Calculated properties

r²SCAN+rVV10//rev-vdW-DF2 gives the reaction AlH3(N(CH3)3)* → AlH2(N(CH3)3)* + H* on Mo(110) precovered with 5.3 Br per nm² (supercell area of 1.12 nm²) (remark: the same calculation in rev-vdW-DF2 missed its lab check on clean surfaces' barriers; the layer rearranges into a higher form than its reference, and a lower one may exist) an energy of the transition state relative to the gas-phase reactant of -3.07 eV and an energy of the transition state less that on the clean surface, both relative to the gas of 0.81 eV.
r²SCAN+rVV10//rev-vdW-DF2 gives the reaction Ru(acac)2(CO)2* → Ru(CH3C(O)CHC(CH2)O)(acac)(CO)2* + H* on Ru(0001) precovered with 5.0 H per nm² (1.59 nm² cell, acac: acetylacetonate) (remark: the same calculation in rev-vdW-DF2 missed its lab check on clean surfaces' barriers; the search may have missed a lower arrangement of the layer; any barrier to entering the layer is left out; the top lies below the separated reactants or products) an energy of the transition state relative to the gas-phase reactant of -3.45 eV.